First-principles data

vdW-DF-cx predicts that a (100) film of CaZn2AlSi (about 12 Å thick ({100} on the underlying tetragonal axes)) has an electronic density of states near the Fermi level (within about 0.2 eV) of 0.349 states/eV per atom. PBEsol gives Sn₂Ag₃Au₄ (space group C2/m) an electronic density of states near the Fermi level (within about 0.2 eV) of 0.252 states/eV per atom. r²SCAN+SOC predicts that the (010) surface plane of ZrSc₅P₆ (space group C2/m) (11.1-Å-thick slab) has an electronic density of states near the Fermi level (within about 0.2 eV) of 0.230 states/eV per atom. PBEsol gives the (100) surface plane of Al₅Cu₃ (space group C2/m) (9.2-Å-thick slab) (remark: doubtful) an electronic density of states near the Fermi level (within about 0.2 eV) of 0.275 states/eV per atom. HSE06 predicts that La2RhPdGe4 (space group Amm2) has an electronic density of states near the Fermi level (within about 0.2 eV) of 0.387 states/eV per atom. SCAN+rVV10 predicts that a (100)-oriented film of MoWTa (around 13 angstroms thick, outermost molybdenum swapped out for niobium) has an electronic density of states near the Fermi level (within about 0.2 eV) of 0.678 states/eV per atom. BLYP predicts that the (100) surface plane of Ag₄Mg₂Sr (space group I4/mmm) (10.7-Å-thick slab) (remark: doubtful) has an electronic density of states near the Fermi level (within about 0.2 eV) of 0.426 states/eV per atom. PBEsol gives Ag₄AuPd (space group C2/m) an electronic density of states near the Fermi level (within about 0.2 eV) of 0.273 states/eV per atom, a Hill shear modulus of 40.14 GPa, a Hill Young's modulus EH of 109.9 GPa, a Poisson's ratio (Voigt–Reuss–Hill average) of 0.369, a longitudinal acoustic velocity (polycrystalline average) of 3.938 km/s and a transverse acoustic velocity vT in polycrystalline form of 1.793 km/s. TM predicts that VTe4 (space group P4/nbm) has an electronic density of states near the Fermi level (within about 0.2 eV) of 0.169 states/eV per atom, a spin polarization P close to the Fermi level of 24.27 % and a maximum atom-resolved spin moment of 1.400 Bohr magnetons. WC predicts that the (110) surface of Sr4AuGa (space group P4/mmm) (8.2 Å film) (remark: doubtful) has an electronic density of states near the Fermi level (within about 0.2 eV) of 0.983 states/eV per atom. GAM predicts that V3W3Cr2 (space group Immm) has an electronic density of states near the Fermi level (within about 0.2 eV) of 0.685 states/eV per atom. HSE12s gives Al₅Pd₄Co (space group P4/mmm) an electronic density of states near the Fermi level (within about 0.2 eV) of 0.225 states/eV per atom, a spin polarization P close to the Fermi level of 1.87 % and a maximum atom-resolved spin moment of 1.705 Bohr magnetons. r2SCAN predicts that Cu₉Ag (space group C2/m) has an electronic density of states near the Fermi level (within about 0.2 eV) of 0.287 states/eV per atom. PBEsol gives the (110) surface of TiW8 (space group I4/mmm) (13.4 Å film) an electronic density of states near the Fermi level (within about 0.2 eV) of 0.496 states/eV per atom. PBEsol gives the (101̄0) surface plane of Ga₅IrZr₃ (space group P6̄2m) (11.5-Å-thick slab) an electronic density of states near the Fermi level (within about 0.2 eV) of 0.298 states/eV per atom. r²SCAN+SOC predicts that the (101̄0) surface plane of AlCu₂IrSc₄ (space group R3̄m) (6.6-Å-thick slab) has an electronic density of states near the Fermi level (within about 0.2 eV) of 0.668 states/eV per atom. r²SCAN+SOC predicts that Zn₂Au₂YSr (space group P3̄m1) has an electronic density of states near the Fermi level (within about 0.2 eV) of 0.585 states/eV per atom. optB88-vdW gives the (110) surface of TiNb2Cu (space group P4mm) (6.9 Å film) an electronic density of states near the Fermi level (within about 0.2 eV) of 1.118 states/eV per atom. HSE12s gives the (11-20) surface of SrMgNiGa (space group R3m) (8.5 Å film) an electronic density of states near the Fermi level (within about 0.2 eV) of 0.537 states/eV per atom. vdW-DF-C09 gives Sr2PdIn2Sn4 (space group I4/mmm) an electronic density of states near the Fermi level (within about 0.2 eV) of 0.522 states/eV per atom. r2SCAN predicts that the (110) surface plane of Zr₂Hf₃N₄ (space group C2/m) (9.0-Å-thick slab) has an electronic density of states near the Fermi level (within about 0.2 eV) of 0.492 states/eV per atom. r2SCAN predicts that the (101̄1) surface plane of Sr₇Ba₂ (space group P3̄m1) (10.5-Å-thick slab) has an electronic density of states near the Fermi level (within about 0.2 eV) of 1.534 states/eV per atom. TASK predicts that AlInPSb (space group P2₁/m) has an electronic density of states near the Fermi level (within about 0.2 eV) of 0.253 states/eV per atom. SG4 predicts that the (10-11) surface of Rh3Sn4 (space group R-3m) (10.5 Å film) has an electronic density of states near the Fermi level (within about 0.2 eV) of 0.566 states/eV per atom.